compound, space group, system, theory, remark, result
hexagonal germanium(IV) oxide, -, "point defect Al_Ge, charge state +1, total spin 1, approximate point group C2", PBEsol on HSE06 geometries, -, net spin on all the Al atoms -0.01 electrons; net spin on all the Ge atoms -0.03 electrons; net spin on all the O atoms 2.04 electrons
H interstitial at Si3N4/polar GaN interfaces, -, "in GaN, 2.3 Å from the Ga-face GaN(0001)/Si3N4 interface (no. 1), bonded to 1 N for q = +1 and 2 Ga for q = -1", r2SCAN meta-GGA, one site in one model; one charge is only metastable; the same calculation in HSE06 missed its lab check, transition level above valence band of GaN (+1/0) 3.07 eV
iridium(IV) oxide (IrO2), #136, "interstitial S diffusion, S on the O site with that atom kicked out in the ground state, along the fastest diffusion direction, [001], at 1 bar S2, assuming a dilute solution and no compound formation", PBEsol + harmonic transition-state theory on rescaled r²SCAN geometries and vibrations, not checked against measurements, log10 of the permeability in atoms/(m s) (100 °C) -43.6; log10 of the permeability in atoms/(m s) (400 °C) -16.5; log10 of the permeability in atoms/(m s) (800 °C) -3.9
ferroelectric orthorhombic hafnium(IV) oxide, -, "(Mg_Hf–Ta_Hf) defect complex, charge 0, spin 1/2, about C1 symmetry, nucleus: O with 2 Hf at 1.99 to 2.08 Å and 1 Mg at 2.14 Å, 2.66 Å from the atom with the most spin", HSE06 hybrid DFT, this charge is never the stable one; the electron may be partly the host's own, net p spin on the atom (in its PAW sphere) 0.032 electrons
O vacancy near the a-HfO2/monolayer-WSe2 interface, -, "at a depth of 5.2 Å in amorphous HfO2 from interface 1, 4-fold coordinated by Hf", r²SCAN+rVV10, one site in one model; a nearby site is lower; a lower state of another sort isn't counted; a lower structure may be missing; the same calculation in HSE06 missed its lab check, transition level above valence band of monolayer WSe2 (+2/0) 0.93 eV
ordered In0.25Al0.75P, #215, "point defect La_Al, ordered alloy", r²SCAN with HSE06 band edges, -, zero phonon line (electron capture at charge +1) 2.18 eV; relaxation energy (electron capture at charge +1) 0.30 eV; mean phonon energy (electron capture at charge +1) 28 meV; classical barrier to nonradiative capture (electron capture at charge +1) 3.01 eV; emission width at 300 K (electron capture at charge +1) 0.30 eV
sapphire (aluminum(III) oxide), -, "(Ga_Al–N_O) defect complex, charge state +3, C1 symmetry", RPBE at r²SCAN's lattice, -, mean distance from N to 2 O neighbours (for the defect's N) 1.506 Å
hafnon (hafnium(IV) silicate), -, "(P_Si–H_i) defect complex, charge -1, spin 1/2, about C1 symmetry, nucleus: O with 1 P at 1.70 Å and 2 Hf at 2.10 to 2.11 Å, 1.7 Å from the atom with the most spin", HSE06 hybrid DFT, this charge is never the stable one, principal ¹⁷O hyperfine value (smallest in size) -20.4 MHz; principal ¹⁷O hyperfine value (middle in size) -20.9 MHz; principal ¹⁷O hyperfine value (largest in size) -52.6 MHz; core-polarization part of the isotropic ¹⁷O hyperfine coupling 7.88 MHz
zinc-blende SiGe, F-43m, "P on Ge's site next to a vacancy of Si, an ordered alloy, net spin 2 μB at charge -1 and 1 μB at charge -2", r2SCAN meta-GGA, the spin is unsure; such values missed their lab check, "relaxation energy (charge -1, from the geometry of charge -2) 0.13 eV; Huang Rhys factor (charge -1, from the geometry of charge -2) 8.9; effective phonon energy (charge -1, along the -1/-2 configuration coordinate) 14 meV; relaxation energy (charge -2, from the geometry of charge -1) 0.10 eV; Huang Rhys factor (charge -2, from the geometry of charge -1) 7.2; effective phonon energy (charge -2, along the -1/-2 configuration coordinate) 14 meV"
BN, F-43m, "recoiling N atom, bonded to 4 B, 184-atom cell at 0 K, kicked along [0.32 -0.48 1], 26° from pointing at a bonded neighbour, on a line that passes 0.6 Å from the N atom 4.4 Å ahead", r²SCAN molecular dynamics, not checked against measurements, energy stored in the relaxed damage (after a recoil of 56.3 eV) 15.37 eV; energy stored in the relaxed damage (after a recoil of 61.6 eV) 15.37 eV
Th diffusion along the coincidence interface of Ir(111) with N-terminated wurtzite AlN(000-1), -, "4:3 surface unit cells, twist angle 30°, in-plane strain in AlN of 1% and 1%", RPBE, the same calculation in r2SCAN missed its lab check; an idealized interface; may depend on the cell's width, "activation energy including any defect formation (along [-101]) 2.93 eV; activation energy including any defect formation (along [1-21]) 2.93 eV; activation energy in the easiest direction minus the bulk's 0.07 eV; activation energy in the easiest direction minus the bulk's, plus the segregation energy -4.08 eV"
amorphous SiO2 with 2.1 OSiMe3 and 2.1 OH per nm², -, "etch step (*O)3Si(OH) + HF(g) + H2O(g) → (*O)2SiF(OH) + *OH + H2O(g) (HF breaking the Si-O back bond, with H2O as the proton's relay), at the Si that starts bonded to O at 1.60, O at 1.61, O at 1.62 and O at 1.65 Å, whose 1.61 Å bond breaks, 1.45 nm² cell", r²SCAN+rVV10, one patch of a glass that a learned potential made; one site of one small amorphous model, "highest occupied level of the slab (before the step, relative to vacuum) -7.00 eV; lowest unoccupied level of the slab (before the step, relative to vacuum) -1.40 eV; highest occupied level of the slab (after the step, with any gaseous product gone, relative to vacuum) -6.95 eV; lowest unoccupied level of the slab (after the step, with any gaseous product gone, relative to vacuum) -1.34 eV"
W-doped Σ3 (112)[1-10] symmetric tilt grain boundary of fcc Ir, -, "substitutional at Ir site, 2.76 solute atoms/nm²", PBEsol + SOC + Landauer transport, the same calculation in r2SCAN missed its lab check on pure metals' clean boundaries; the solute hardly binds there; the solute's site lies off the boundary plane; may not be converged, specific resistance added to the clean boundary's 0.091 fΩ m²; specific resistance 0.692 fΩ m²; mean electron reflection probability 56.8 %; Landauer conductance per area 0.8205 ×10¹⁵ S/m²
MgO, Fm-3m, "Co on Mg's site, net spin 2 μB at charge +1 and 3 μB at charge 0, in a metastable form at charge +1", HISS, a lower electronic state was found; such values missed their lab check, vertical emission energy if radiative (electron capture at charge +1) 4.35 eV; vertical photoionization energy (electron release from charge 0) 7.57 eV; vertical emission energy if radiative (hole capture at charge 0) 0.24 eV; vertical photoionization energy (hole release from charge +1) 3.46 eV
gaseous AsF4, -, name: arsenic tetrafluoride, binary-encounter-Bethe (BEB) theory on G0W0 levels//ωB97X-D3(BJ), not checked against measurements, "electron-impact ionization rate coefficient (Maxwellian electrons, kT = 2 eV) 2.3e-17 m³/s; electron-impact ionization rate coefficient (Maxwellian electrons, kT = 3 eV) 3.4e-16 m³/s; electron-impact ionization rate coefficient (Maxwellian electrons, kT = 5 eV) 3.9e-15 m³/s; electron-impact ionization rate coefficient (Maxwellian electrons, kT = 10 eV) 3.1e-14 m³/s"
Mn at the Σ3 (112)[1-10] symmetric tilt grain boundary in fcc Cu, -, "substituting for Cu, 1.6 solute atoms per nm²", LDA + Landauer transport, the same calculation in r2SCAN missed its lab check on pure metals' clean boundaries; the functionals differ widely on the added resistance; what a magnetic solute adds depends strongly on the functional; may not be converged, specific resistance added to the clean boundary's 0.080 fΩ m²; specific resistance 0.181 fΩ m²; mean electron reflection probability 17.0 %; Landauer conductance per area 0.9361 ×10¹⁵ S/m²
β-gallium sesquioxide, #12, "(Be_Ga–Hf_Ga) defect complex, most stable configuration of each charge state", DD-r²SCAN, the supercell may bias an open shell's anisotropy; not checked against measurements, "lowest principal value of the elastic dipole (positive if it expands the crystal) (charge +1, Fermi level at the valence band top) 0.8 eV; middle principal value of the elastic dipole (positive if it expands the crystal) (charge +1, Fermi level at the valence band top) 1.3 eV; highest principal value of the elastic dipole (positive if it expands the crystal) (charge +1, Fermi level at the valence band top) 5.4 eV"
galena (lead monosulfide), #225, point defect Ta_Pb, r²SCAN+rVV10, -, "distance from the Ta atom to its nearest neighbour, S (charge +3) 2.47 Å; displacement of the Ta atom from the lattice site (charge +3) 0.01 Å"
"indium gallium oxide (amorphous, 3 In per 1 Ga)", -, "O atom (bonded to 3 In; to 4 In without the defect; 1.98 Å from the defect) at an O vacancy (charge +2; the missing O was bonded to 3 In; nearest metals In at 2.2 Å, In at 2.3 Å, In at 2.4 Å, Ga at 3.6 Å and Ga at 3.8 Å)", r2SCAN meta-GGA, such values missed their lab check; a learned potential made the glass; includes a lasting rearrangement of the glass, quadrupole coupling C_Q of ¹⁷O 6.46 MHz; field-gradient asymmetry η 0.13
aluminum vacancy near the Al2O3/Al0.25Ga0.75N(0001) interface, -, "0.8 Å inside Al0.25Ga0.75N from its Ga-polar (0001) interface with Al2O3 (interface 1), bonded to 3 N and 1 O", HSE06 hybrid DFT, one site in one model; a broken-symmetry spin state, "net spin moment (charge state 0) 1 μB; shortest distance across the vacancy, O-N (charge state 0) 3.32 Å; largest Hirshfeld spin of one atom, on N (charge state 0) 0.77 μB"
monoclinic zirconium(IV) oxide, -, "point defect Te_O, charge -1, spin 1/2, on the O site with 3 Zr at a mean 2.09 Å, about C1 symmetry, nucleus: O with 4 Zr at 2.14 to 2.28 Å, 2.25 Å from the atom with the most spin", r²SCAN on HSE06 geometries, -, quadrupole coupling eQVzz/h of ¹⁷O -0.82 MHz; net spin on the atom (in its Voronoi cell) 0.026 electrons
Ca-Nb co-doped wurtzite GaN with 25% Ca and 12.5% Nb on the cation sites, -, "cell and ions relaxed to zero stress, single Ga30Ca12Nb6N48 SQS cell", GGA-PBEsol, not checked against measurements, lattice constant a 3.358 Å; lattice constant c 5.395 Å
bare Si(001) slab with the (2×1) reconstruction, -, "band of the Si-O stretch of OH bonded to Si (mixed with the motion of the slab's own bonds; bend of OH bonded to Si; one mode per cell) at the reacting site after the step H2O(g) → OH* + H* (at the two atoms of one dimer (bare Si and bare Si)), 2.4 nm² surface cell", r²SCAN+rVV10, not checked against measurements; the product may have lower forms, "infrared intensity (per cell, field normal to the surface) 0.3 km/mol"
aqueous [Ge(OH)5]⁻ + C4H6O5 ⇌ [Ge(C4H4O5)(OH)3]⁻ + 2 H2O, -, "ligand, in any protonation state: L-malate", LC-ωPBE-D3(BJ)/SMD//B3LYP-D4 with no outer waters, "not checked against measurements, and ωB97M-V/SMD's mean absolute error on binding constants is 9.3 log units", log10 of the equilibrium constant at 25 °C 13.0
stibnite Sb2S3, Pnma, "vanadium (V, which isn't a vacancy) on Sb's site, on the 4c site with 5 S neighbours at a mean 2.70 Å", r²SCAN+rVV10, -, unpaired electrons (charge +2) 0.0; unpaired electrons (charge +1) 1; unpaired electrons (charge 0) 2; unpaired electrons (charge -1) 3; unpaired electrons (charge -3) 3; unpaired electrons (charge -4) 2
"Ge(100)-(2×1), with one OH and one H on each dimer, and every OH on the same side of the row", -, "etch step (*Ge)2(*GeH)Ge(OH) + HF(g) → (*Ge)2GeF(OH) + *GeH2 (HF breaking the Ge-Ge dimer bond), at the Ge that starts bonded to O at 1.80, Ge at 2.44, Ge at 2.45 and Ge at 2.51 Å, whose 2.51 Å bond breaks, 1.28 nm² cell", r²SCAN+rVV10, not checked against measurements, adsorption energy before reaction (negative if bound) -0.82 eV; reaction energy (from the separated reactants to the product) -0.59 eV
Si–O bond cleavage in SiF3-OAl(OH)2(H2O) (aluminum silicate cluster model) by H3PO4 in aqueous solution, -, "with 3 extra explicit water molecules and 1 M etchant, via an associative route", r²SCAN-D4/SMD//B3LYP-D4, "this method missed its lab check; the metal has fewer neighbors than in many solids, so may react far more easily than its film; the metal may hold too few waters; forms with a further bridge, which can be much lower, were left out", "Gibbs energy barrier at 25 °C (largest rise from the reactants or any minimum reached first) 41.9 kJ/mol; log10 of the Eyring rate per bond in s⁻¹ (25 °C, 1 mol/L of etchant) 5.5"
amorphous In-Ga oxide (In:Ga = 1:2), -, "In atom (bonded to 5 O; to 6 O without the defect; 3.81 Å from the defect) at an O vacancy (charge +2; the missing O was bonded to 1 In and 2 Ga; nearest metals Ga at 2.0 Å, Ga at 2.3 Å, In at 2.5 Å, Ga at 2.9 Å and Ga at 3.1 Å)", r2SCAN meta-GGA, "not checked against measurements; a learned potential made the glass; without the cell's charged background, about 0.2 eV higher per unit of positive charge; with the core hole its sign may differ", initial-state In 1s binding-energy shift (relative to its element's mean in the defect-free film) 0.23 eV; initial-state In 1s binding-energy shift (relative to the same atom without the defect) 0.15 eV
HO2⁻-mediated Ge–Ge bond oxidation of the Ge model cluster Ge(OH)F2–GeH3 in water, -, "explicit solvation by 3 extra waters, 1 molar etchant, oxidation in more than one elementary step", PBE0-D3(BJ)/SMD//B3LYP-D4, this method missed its lab check, "Gibbs energy of the reactant complex relative to the separated reactants (25 °C) -10.8 kJ/mol; Gibbs energy of the first transition state relative to the separated reactants (Ge-O forms and Ge-Ge breaks, 25 °C) 26.1 kJ/mol; Gibbs energy of the intermediate relative to the separated reactants (with the bond broken and nothing in its place, 25 °C) -22.1 kJ/mol; Gibbs energy of the second transition state relative to the separated reactants (Ge-O forms and O-O breaks, 25 °C) 41.6 kJ/mol; Gibbs energy of the product complex relative to the separated reactants (25 °C) -401.7 kJ/mol"
"Cl2 on the fluorinated anatase TiO2(101) surface, terminal F 5.2 nm⁻², bridging F 5.2 nm⁻²", -, "molecular adsorbate, areal density 0.86 nm⁻²", r²SCAN+rVV10, -, shortest nonbonded distance from adsorbate Cl to surface Ti 4.04 Å; largest change in Cl-Cl bond length on adsorption 0.001 Å
vapor-phase conversion of Pt(CH3)2(CO)2 into Pt(SiH2Cl)(CH3)2Cl(CO)2 via SiH2Cl2 oxidative addition, -, -, PBE0-D3(BJ)//ωB97X-D3(BJ), "the same calculation in ωB97M-V missed its lab check on activation energies; part of the path wasn't followed, so the barrier may be higher", "activation enthalpy at 298 K (from separated reactants, singlet path) 148.9 kJ/mol"
B diffusion along the coincidence interface of Rh(111) with bcc Ta(110), -, "commensurate 6:5 supercell, rotated 19.5°, with Ta strained -0.4%/-2.4%", RPBE, the same calculation in r2SCAN missed its lab check; an idealized interface, energy of the substitutional B above the most stable state of B there 0.94 eV; energy of the interstitial B above the most stable state of B there 0.00 eV